[HSE06 on r2SCAN geometries] amorphous InGaZnO_x (In/Ga/Zn molar ratio 2/3/1), O atom (bonded to 1 In and 2 Ga; 3.24 Å from the defect) at an O vacancy (charge 0; the missing O was bonded to 1 In, 1 Ga and 1 Zn; nearest metals In at 1.8 Å, Ga at 2.0 Å, Zn at 2.2 Å, In at 3.3 Å and In at 3.5 Å) (remark: such values missed their lab check; a learned potential made the glass; includes a lasting rearrangement of the glass): quadrupole coupling C_Q of ¹⁷O = 5.53 MHz
[LAK on r2SCAN geometries] amorphous Ga-Zn-O with Ga:Zn = 2:1, O atom (bonded to 2 Ga and 1 Zn; 2.64 Å from the defect) at interstitial H (charge -1; as H on metal; nearest metals Ga at 1.7 Å, Zn at 1.8 Å, Ga at 2.2 Å, Zn at 3.0 Å and Ga at 3.1 Å) (remark: such values missed their lab check; a learned potential made the glass; usually not the lowest form at this charge): quadrupole coupling C_Q of ¹⁷O = 4.83 MHz
[r2SCAN with semicore states] amorphous In-Ga-O with In:Ga = 1:5, O atom (bonded to 1 In and 2 Ga at 1.82 to 2.09 Å), pristine structure from quench run 6 (remark: such values missed their lab check; a learned potential made the glass): quadrupole coupling C_Q of ¹⁷O = 6.01 MHz
[LAK on r2SCAN geometries] amorphous InGaZnO_x (In/Ga/Zn molar ratio 1/3/2), O atom (bonded to 2 Ga and 1 Zn at 1.84 to 2.10 Å), pristine structure from quench run 8 (remark: such values missed their lab check; a learned potential made the glass): quadrupole coupling C_Q of ¹⁷O = 3.29 MHz
[r2SCAN with semicore states] amorphous In-Ga-O with In:Ga = 1:2, O atom (bonded to 3 Ga at 1.86 to 1.91 Å), pristine structure from quench run 3 (remark: such values missed their lab check; a learned potential made the glass): quadrupole coupling C_Q of ¹⁷O = 4.41 MHz
[r2SCAN with semicore states] amorphous Ga-Zn oxide (Ga:Zn = 1:2), O atom (bonded to 2 Ga and 2 Zn at 1.89 to 2.06 Å), defect-free, quenched sample 3 (remark: such values missed their lab check; a learned potential made the glass): quadrupole coupling C_Q of ¹⁷O = -1.50 MHz
[LAK on r2SCAN geometries] amorphous In-Ga-Zn oxide (In:Ga:Zn = 10:1:1), O atom (bonded to 2 In and 1 Ga; 2.71 Å from the defect) at an O vacancy with one H 2.5 Å away (charge -1; as H on metal; the missing O was bonded to 3 In and 1 Ga; the metals nearest to the vacant site are Ga at 1.6 Å, In at 2.1 Å, In at 2.2 Å, In at 2.4 Å and In at 3.6 Å) (remark: such values missed their lab check; a learned potential made the glass; the structure isn't a minimum in HSE06; metals trap two of the electrons, and in HSE06 such forms are almost never as stable as charge +1): quadrupole coupling C_Q of ¹⁷O = 3.51 MHz
[HSE06 on r2SCAN geometries] amorphous Ga-Zn-O with Ga:Zn = 1:1, O atom (bonded to 1 Ga and 3 Zn; 2.63 Å from the defect) at an O vacancy holding one H (charge +1; as H on metal; the missing O was bonded to 1 Ga and 3 Zn; nearest metals Zn at 1.9 Å, Zn at 1.9 Å, Ga at 2.0 Å, Zn at 2.4 Å and Zn at 3.7 Å) (remark: such values missed their lab check; a learned potential made the glass): quadrupole coupling C_Q of ¹⁷O = -1.64 MHz
[HSE06 on r2SCAN geometries] amorphous In-Ga-O with In:Ga = 2:1, O atom (bonded to 2 In and 2 Ga; 2.70 Å from the defect) at an O vacancy holding one H (charge -1; as H on metal; the missing O was bonded to 1 In and 2 Ga; nearest metals In at 1.5 Å, Ga at 2.1 Å, Ga at 2.1 Å, In at 3.2 Å and Ga at 3.4 Å) (remark: such values missed their lab check; a learned potential made the glass; the structure isn't a minimum in HSE06; it may ionize in a larger cell; metals trap two of the electrons, and in HSE06 such forms are almost never as stable as charge +1): quadrupole coupling C_Q of ¹⁷O = 1.73 MHz
[HSE06 on r2SCAN geometries] amorphous In-Zn-O with In:Zn = 5:1, O atom (bonded to 4 In; 3.72 Å from the defect) at an O vacancy holding one H (charge +1; as H on metal; the missing O was bonded to 3 In and 1 Zn; nearest metals In at 2.1 Å, In at 2.2 Å, In at 2.6 Å, Zn at 3.3 Å and In at 3.4 Å) (remark: such values missed their lab check; a learned potential made the glass): quadrupole coupling C_Q of ¹⁷O = -2.44 MHz
[LAK on r2SCAN geometries] amorphous In-Zn oxide (In:Zn = 1:2), O atom (bonded to 2 In and 2 Zn; to 2 In and 1 Zn without the defect; 2.81 Å from the defect) at interstitial H (charge -1; as H on metal; nearest metals In at 1.9 Å, In at 2.0 Å, Zn at 2.8 Å, In at 2.9 Å and Zn at 3.1 Å) (remark: such values missed their lab check; a learned potential made the glass; usually not the lowest form at this charge): quadrupole coupling C_Q of ¹⁷O = -1.05 MHz
[LAK on r2SCAN geometries] amorphous In-Ga-Zn oxide (In:Ga:Zn = 2:1:3), O atom (bonded to 1 In, 1 Ga and 1 Zn; 3.76 Å from the defect) at interstitial H (charge +1; as a hydroxyl; nearest metals Zn at 2.4 Å, In at 2.7 Å, In at 2.7 Å, Zn at 2.9 Å and Zn at 3.0 Å) (remark: such values missed their lab check; a learned potential made the glass): quadrupole coupling C_Q of ¹⁷O = 4.86 MHz